Computed values

* YNiSi2 (Cmcm, No. 63), (131)-oriented surface: r²SCAN (remark: on (131), with the saddle 0.58 eV below the gas) activation barrier E_a for dissociative adsorption of H2S(g) calculated with the r2SCAN functional 0.00 eV
* NiB (Cmcm), (111) surface: r²SCAN (remark: on (111), with the saddle 0.02 eV below the gas) activation barrier E_a for dissociative adsorption of H2S(g) calculated with the r2SCAN functional 0.00 eV